Computed values

r2SCAN meta-GGA run on tetragonal In3Pt12Zr (P4/mmm, #123) finished: electrons per atom (filled shells, Zr 4d) = 2.9, band centre from the Fermi level (filled shells, Zr 4d) = -3.64 eV, electrons per atom (filled shells, Pt 5d) = 9.0, band centre from the Fermi level (filled shells, Pt 5d) = -3.23 eV, electrons per atom (filled shells, In 5s) = 1.2, band centre from the Fermi level (filled shells, In 5s) = -6.29 eV
r2SCAN+U run on Li4MnNb2WO12 (P1) finished: largest spin moment within a sphere = 2.60 μB
r2SCAN meta-GGA run on tetragonal Al9TiSc2 (P4/mmm, #123) finished: interband ε2 (0.5 eV) = 44, interband ε2 (0.75 eV) = 29, interband ε2 (1 eV) = 21, interband ε2 (1.25 eV) = 19, interband ε2 (1.5 eV) = 19, interband ε2 (2 eV) = 29
r2SCAN meta-GGA run on tetragonal In3ZnCa (I4mm, #107) finished: plasma frequency = 4.84 eV, rms Fermi velocity = 11.2 ×10⁵ m/s, resistivity times mean free path = 25.0 ×10⁻¹⁶ Ω m², lowest plasma frequency = 2.79 eV, highest plasma frequency = 5.59 eV, resistivity times mean free path along best axis = 19.3 ×10⁻¹⁶ Ω m²
r2SCAN meta-GGA run on tetragonal AlCo2Nb2 (P4/mbm, #127) finished: interband ε2 (0.5 eV) = 80, interband ε2 (0.75 eV) = 47, interband ε2 (1 eV) = 34, interband ε2 (1.25 eV) = 33, interband ε2 (1.5 eV) = 36, interband ε2 (2 eV) = 35
r2SCAN shifted to the HSE06 gap run on monoclinic ZnRb2O2 (P2_1/c, #14) finished: refractive index at 589 nm (at 52° from c) = 1.76, refractive index at 589 nm (along b) = 1.77, refractive index at 589 nm (at 23° from a) = 1.81
r2SCAN meta-GGA run on tetragonal Nb5Ta2 (I4/mmm, #139) finished: bulk modulus = 183 GPa
r2SCAN+rVV10 run on AgTe5 (Cm) finished: energy of formation = 0.09 eV per atom
r2SCAN meta-GGA run on orthorhombic PtNiY2 (Amm2, #38) finished: colour CIELAB (L*) = 79, colour CIELAB (a*) = -1, colour CIELAB (b*) = 3, colour CIELAB (C*) = 3
r2SCAN+rVV10 run on monoclinic PuCr2Tl3Te6 (C2/m, #12) finished: net moment = 0.92 μB per atom
r2SCAN meta-GGA run on orthorhombic InAu4Ag (Cmmm, #65) (remark: elastically unstable) finished: density = 15.3 g/cm³
HSE06 hybrid DFT run on orthorhombic CdK2RbCl5 (Immm, #71) finished: calculated least direct gap = 5.05 eV, calculated band gap with spin-orbit coupling = 5.03 eV
r2SCAN meta-GGA run on NbNi7Pt4 (P-1) finished: sizes of spin moments (with spin-orbit coupling, Pt) = 0.19 μB, net spin moment (with spin-orbit coupling) = 4.57 μB per formula unit
r2SCAN+rVV10 run on CsRb2VSe4 (I-42m) finished: energy of formation = -1.22 eV per atom
r2SCAN meta-GGA run on CeYZn2As2O2 (P4mm) finished: nearest neighbours (Y–O) = 2.26 Å, nearest neighbours (Ce–O) = 2.34 Å, nearest neighbours (Zn–As) = 2.54 Å
r2SCAN meta-GGA run on tetragonal RuNb3 (P4/mmm, #123) finished: volume = 16.7 Å³ per atom
r2SCAN meta-GGA run on orthorhombic CuMnSb2 (Amm2, #38) finished: states at the Fermi level per eV per atom of its element (Mn 3d) = 0.45, states at the Fermi level per eV per atom of its element (Cu 3d) = 0.11, states at the Fermi level per eV per atom of its element (Sb 5s) = 0.035, states at the Fermi level per eV per atom of its element (Sb 5p) = 0.46
r2SCAN meta-GGA run on rhombohedral In2ZnMg (R-3m, #166) finished: field gradient Vzz (Mg) = -0.58 ×10²¹ V/m², field gradient's asymmetry (Mg) = 0.00, quadrupole coupling size (Mg) = 2.77 MHz, highest NQR line (Mg) = 0.831 MHz, field gradient Vzz (Zn) = -3.92 ×10²¹ V/m², field gradient's asymmetry (Zn) = 0.00
r2SCAN meta-GGA run on CaZnOSe (P63mc) finished: volume = 18.7 Å³ per atom
r2SCAN meta-GGA run on monoclinic Au2Cu3Ni2 (C2/m, #12) finished: field gradient Vzz (Ni) = -3.37 ×10²¹ V/m², field gradient's asymmetry (Ni) = 0.02, quadrupole coupling size (Ni) = 13.2 MHz, highest NQR line (Ni) = 6.59 MHz
r2SCAN+rVV10 run on KBa4Sb3O (I4/mcm) finished: bulk over shear modulus = 1.52, longitudinal sound speed = 3.32 km/s, transverse sound speed = 1.96 km/s, mean sound speed = 2.18 km/s, Debye temperature = 196 K, minimum lattice thermal conductivity = 0.37 W/(m K)
r2SCAN+rVV10 run on triclinic C30H34N8O8 (P-1, #2) finished: electron mass (at 2° from a) = 8.2 m_e
r2SCAN meta-GGA run on La2Au3Al (Fmmm) finished: states at Fermi level with spin-orbit coupling = 0.70 per eV per atom
r2SCAN+U+rVV10 run on monoclinic CoBrF (C2/m, #12) finished: hole mass (along b) = 0.39 m_e, hole mass (at 25° from [101]) = 6.0 m_e
r2SCAN meta-GGA run on tetragonal HgLi2SiO4 (I-42m, #121) finished: mean electron mass = 0.37 electron masses
r2SCAN meta-GGA run on tetragonal AlPd5Mg (P4/mmm, #123) finished: permittivity at 633 nm (ε1) = -3.4, permittivity at 633 nm (ε2) = 19
r2SCAN meta-GGA run on tetragonal AuIrNi2 (P4/mmm, #123) finished: unscreened plasma energy of free electrons = 4.91 eV, least unscreened plasma energy over polarisations = 3.71 eV, lowest plasmon = 23.27 eV, plasmonic quality −ε1/ε2 at 633 nm = 0.82, sunlight absorbed by an opaque piece = 27 %, daylight through a 10 nm film = 19 %
r2SCAN meta-GGA run on orthorhombic AuPd8Si2 (Immm, #71) finished: field gradient Vzz (Si) = 1.96 ×10²¹ V/m², field gradient's asymmetry (Si) = 0.94
r2SCAN meta-GGA run on tetragonal MoWCu2Sr4O12 (P4/m, #83) finished: volume = 12.4 Å³ per atom
r2SCAN+rVV10 run on monoclinic Sr3S2I2 (C2/m, #12) finished: nearest neighbours (Sr–S) = 2.93 Å, nearest neighbours (Sr–I) = 3.35 Å
r2SCAN meta-GGA run on monoclinic Pt3RhSb4 (P2/m, #10) finished: reflectance (450 nm) = 55 %, reflectance (550 nm) = 62 %, reflectance (633 nm) = 67 %, reflectance (650 nm) = 68 %
r2SCAN meta-GGA run on hexagonal Cr5Ge3C (P6_3/mcm, #193) finished: shear modulus = 72.4 GPa, Young's modulus = 162 GPa, Poisson ratio = 0.12, density = 6.94 g/cm³, hydrostatic bulk modulus = 69.7 GPa, universal anisotropy index = 0.14